Calculated properties

The (11-20) face of Co3Ge2 in P-6m2, no. 187 (7.7 Å film) was studied in DFT (PBE) (remark: doubtful: it includes the strain energy of another functional's geometry), where its surface energy equals 1.39 J/m2. A sheet of Pt2PBr in R3m, no. 160 (1 layer) was studied in DFT (PBE) (remark: doubtful), where its electron affinity equals 4.78 eV. In4Se3S in Pm-3m, no. 221 was studied in PET-MAD-S 1.6 (machine-learned potential), where its shear modulus (Hill average) equals 22.54 GPa, its Young's modulus (Hill average) equals 59.36 GPa, its highest zone-centre vibration of the computed cell equals 148.5 cm⁻¹, its energy of mixing from InSe and InS in the Fm-3m structure equals 7.740 meV/atom, its Poisson's ratio (Hill average) equals 0.317 and its longitudinal speed of sound in a polycrystal equals 3.698 km/s. A sheet of VSnS4 was studied in DFT (PBEsol), where its magnetic moment equals 0.12 μB/atom. ZrHfN2 in C2/m, no. 12 was studied in DFT (PBE) (remark: doubtful: it includes the strain energy of another functional's geometry), where its formation energy equals -1.84 eV/atom. The (001) face of KI in Fm-3m, no. 225 (7.0 Å film) was studied in DFT (PBEsol), where its calculated smallest direct gap equals 4.085 eV. In experiments on bulk KI (Fm-3m), the band gap is 6.3 eV. The (10-10) surface of wurtzite AlP in P63mc (16.7 Å film) was studied in r²SCAN+D3(BJ), where its ionization potential equals 5.90 eV. Within PET-MAD-S 1.6 (machine-learned potential), AuCu3Sn4 in P-3m1, no. 164 is found to have a volume of 19.7 Å³/atom. CuAu-ordered Ga2SbAs in P-4m2, no. 115 was studied in DFT-LDA, where its energy of mixing from GaSb and GaAs in the F-43m structure equals 28.42 meV/atom. Within DFT (PBE), a (110) film of Ca (about 10 Å thick) is found to have a density of states within about 0.2 eV of the Fermi level of 1.367 states/eV per atom. Within HSE06@PBE, the (010) face of HfSiO4 in Cmmm, no. 65 (9.7 Å film) is found to have an ionization potential of 8.05 eV. A (001) film of In (about 9 Å thick, with Ga for the outermost In) was studied in DFT (PBE) (remark: doubtful), where its density of states within about 0.2 eV of the Fermi level equals 0.385 states/eV per atom.